Calculated properties

1. MoCl2* → MoCl* + Cl* on Mo(110) precovered with 7.1 Cl/nm², simulation cell of 1.12 nm² in the surface plane: harmonic transition-state theory on r2SCAN+rVV10//rev-vdW-DF2 (remark: the same calculation in rev-vdW-DF2 missed its lab check on clean surfaces' barriers; the layer rearranges into a higher form than its reference, and a lower one may exist; the saddle has no imaginary mode on a rigid slab) lg(k_fwd/s⁻¹) at 200 °C 6.8, lg(k_fwd/s⁻¹) at 300 °C 7.8, lg(k_fwd/s⁻¹) at 400 °C 8.5, log10 of the backward rate constant in site⁻¹ s⁻¹ at 300 °C and unit coverages 6.3
2. reaction tmm* → CH2C(CH)CH2* + H* on Ru(10-11), tmm: trimethylenemethane: harmonic transition-state theory on RPBE//rev-vdW-DF2 lg(k_fwd/s⁻¹) at 200 °C 9.1, lg(k_fwd/s⁻¹) at 300 °C 9.8, lg(k_fwd/s⁻¹) at 400 °C 10.3, log10 of the backward rate constant in site⁻¹ s⁻¹ at 300 °C and unit coverages 8.3
3. dissociation of adsorbed CH3F into adsorbed CH3 and F on Rh(211): harmonic transition-state theory on optB88-vdW//rev-vdW-DF2 (remark: the same calculation in rev-vdW-DF2 missed its lab check on barriers) lg(k_fwd/s⁻¹) at 200 °C 1.8, lg(k_fwd/s⁻¹) at 300 °C 3.4, lg(k_fwd/s⁻¹) at 400 °C 4.6, log10 of the backward rate constant in site⁻¹ s⁻¹ at 300 °C and unit coverages -5.7, log10 of the reaction probability per gas-surface collision at 300 °C -7.7